DFT results

compound  system  method  remark  standard Gibbs energy change at 25 °C [kJ/mol]
the aqueous conversion of [TeCl2(OH)2(H2O)] (distorted square pyramidal, singlet) to [TeCl2(OH)2] (seesaw, singlet)  balanced by liquid water  ωB97M-V/SMD//B3LYP-D4 with no outer waters  not checked against measurements  -5.6
aqueous conversion of [Co(C2H6O2)(H2O)4]²⁺ (octahedral, quartet, ligand bound by 2 alcohol OH, protonated at coordinated alcohol O ×2) to [Co(C2H6O2)(H2O)5]²⁺ (octahedral, quartet, ligand bound by 1 alcohol OH, protonated at alcohol O and coordinated alcohol O)  balanced by liquid water; ligand, in any protonation state: ethylene glycol  LC-ωPBE-D3(BJ)/SMD//B3LYP-D4 with no outer waters  not checked against measurements  12.3
the aqueous conversion of [Cu(C5H7NO4)(H2O)]⁻ (distorted T-shaped, singlet, ligand bound by 1 amine N and 1 carboxyl O) to [Cu(C5H7NO4)(H2O)3]⁻ (tetrahedral, singlet, ligand bound by 1 amine N)  balanced by liquid water; ligand, in any protonation state: L-glutamate  PBE0-D3(BJ)/SMD//B3LYP-D4 with no outer waters  not checked against measurements  22.8
aqueous conversion of [WO2F2(H2O)2] (distorted octahedral, singlet) to [WOF2(OH)2(H2O)] (octahedral, singlet)  balanced with H2O(l)  r2SCAN-D4/SMD//B3LYP-D4 with no outer waters  not checked against measurements  0.8
aqueous conversion of [Al(C3H2O4)(H2O)4]⁺ (octahedral, singlet, ligand bound by 2 carboxyl O) to [Al(C3H3O4)(OH)(H2O)4]⁺ (octahedral, singlet, ligand bound by 1 carboxyl O, protonated at carboxyl O)  balanced by liquid water; ligand, in any protonation state: malonate  LC-ωPBE-D3(BJ)/SMD//B3LYP-D4 with no outer waters  not checked against measurements  41.5
aqueous conversion of [Co(C3H2O4)(H2O)4] (octahedral, quartet, ligand bound by 2 carboxyl O) to [Co(C3H2O4)(H2O)3] (trigonal bipyramidal, quartet, ligand bound by 2 carboxyl O)  balanced by liquid water; ligand, in any protonation state: malonate  ωB97M-V/SMD//B3LYP-D4 with no outer waters  not checked against measurements  9.9
aqueous conversion of [CoF(OH)(H2O)4]⁺ (octahedral, singlet) to [CoF(OH)(H2O)4]⁺ (octahedral, quintet)  -  ωB97M-V/SMD//B3LYP-D4 with 12 explicit outer waters and a learned potential's vibrations  not checked against measurements; unsure by about 10 kJ/mol  22.0
aqueous conversion of [Sc(C2O4)(H2O)5]⁺ (capped trigonal prismatic, singlet, ligand bound by 2 carboxyl O) to [Sc(C2O4)(H2O)4]⁺ (octahedral, singlet, ligand bound by 2 carboxyl O)  balanced by liquid water; ligand, in any protonation state: oxalate  ωB97M-V/SMD//B3LYP-D4 with no outer waters  not checked against measurements  5.1
aqueous conversion of [Zr(C2O4)2(H2O)4] (square antiprismatic, singlet, ligand bound by 4 carboxyl O) to [Zr(C2O4)2(H2O)5] (tricapped trigonal prismatic, singlet, ligand bound by 4 carboxyl O)  balanced by liquid water; ligand, in any protonation state: oxalate  LC-ωPBE-D3(BJ)/SMD//B3LYP-D4 with no outer waters  not checked against measurements  36.9
the aqueous conversion of [Hf(C2H5NO2)(OH)2(H2O)3]²⁺ (distorted pentagonal bipyramidal, singlet, ligand bound by 2 carboxyl O, protonated at amine N) to [Hf(C2H5NO2)(OH)2(H2O)5]²⁺ (dodecahedral, singlet, ligand bound by 1 carboxyl O, protonated at amine N)  balanced by liquid water; ligand, in any protonation state: glycinate  ωB97M-V/SMD//B3LYP-D4 with no outer waters  not checked against measurements  25.9
aqueous conversion of [Bi(NH3)3(H2O)3]³⁺ (roughly octahedral, singlet) to [Bi(NH3)3(H2O)5]³⁺ (dodecahedral, singlet)  balanced with H2O(l)  ωB97M-V/SMD//B3LYP-D4 with no outer waters  not checked against measurements  7.2
aqueous conversion of [In(N2H5)(OH)(H2O)4]³⁺ (octahedral, singlet, ligand bound by 1 amine N, protonated at amine N) to [In(N2H4)(H2O)6]³⁺ (pentagonal bipyramidal, singlet, ligand bound by 1 amine N)  balanced by liquid water; ligand, in any protonation state: hydrazine  LC-ωPBE-D3(BJ)/SMD//B3LYP-D4 with no outer waters  not checked against measurements  22.3